First-principles data

## In2F3 [C2/m, no. 12], +1.5% (001) biaxial strain, out-of-plane dimension fixed
r²SCAN results
strain energy per atom: 1.405 meV atom⁻¹
average in-plane normal stress (+ tensile, − compressive): 1.339 GPa

## MnAg2 [Pnma]
MACE-MPA-0 (machine-learned potential) results
volume per atom: 17 Å³ per atom

## Zn4SeTe2S [Cm, no. 8], uniaxial strain ∥ [001]: +0.8%
SG4 results
volume per atom: 24 Å³ per atom

## CdMg3O4 [Pmm2, no. 25]
LDA results
enthalpy of formation: -2.5 eV per atom

## Sc2AgZn [Cmcm, no. 63]
PET-OMat-S (machine-learned potential) results
min. optical phonon freq. at Γ (imag. as negative): 44.78 cm-1

## U2Rh2In [P4/mbm, no. 127]
LDA results
average DOS within approximately ±0.2 eV of the Fermi level: 2.382 states/eV per atom
degree of spin polarisation around EF: 46.20 %
largest atomic spin magnetic moment: 0.934 μ_B

## Cr2B [I4/mcm]
MN15-L results
calculated band gap: 0.0 eV
observed: band gap = 0 eV (tetragonal, metallic, no gap)

## Sr2Ga2Bi [Cmmm]
BLYP results
volume per atom: 32 Å³ per atom